DFT (r2SCAN) predicts that Ta6TeS3 in Amm2 (remark: doubtful: it includes the strain energy of another functional's geometry) has an energy relative to the composition-weighted average of Ta3Te2 and Ta3S2 in their I4/mmm forms of -8.263 meV per atom.